{"compound": "wurtzite AlN", "space_group": "P63mc", "system": "C on Al's site, charge -2, spin 1/2, about Cs symmetry, nucleus: Al with 4 N at 1.83 to 1.91 Å, 4.39 Å from the atom with the most spin", "method": "HSE06", "remark": "this charge is never the stable one; the isotropic part lacks core polarization", "aluminum-27 A-tensor principal value closest to zero [MHz]": 6.60, "²⁷Al principal hyperfine constant Aii (middle in magnitude) [MHz]": 6.78, "largest-magnitude principal value of the ²⁷Al hyperfine tensor [MHz]": 8.81}